Compound & Space group & System & Theory & Remark & Isotropic ¹³C hyperfine coupling constant [MHz] & Anisotropic ¹³C HFC A_aniso (A∥ = A_iso + 2A_aniso) [MHz] & Spin density integrated over the atom's Voronoi cell [electrons] \\
\hline
4H-carborundum & #186 & B dopant on a C site paired with a F dopant on a C site, 4H polytype, charge +1, spin 1/2, on the quasi-cubic site of C and the quasi-cubic site of C, about C1 symmetry, nucleus: C with 4 Si at 1.84 to 1.89 Å, 1.84 Å from the atom with the most spin & DD-PBE0 on HSE06 geometries & this charge is never the stable one & 7.11 & 3.20 & 0.034 \\